DFT results

Al2MnNi in #123, -4.5% biaxial strain in the (100) plane
functional: LDA
electronic DOS in a window of about ±0.2 eV centered on the Fermi energy: 0.607 states/eV per atom
average electron speed at the Fermi level: 3.551 10⁵ m/s
spin polarization around the Fermi energy: -30.19 %
largest atomic spin magnetic moment: 1.927 Bohr magnetons

AsSbSe2Te in #160
functional: LDA
volume: 25.2 A^3/atom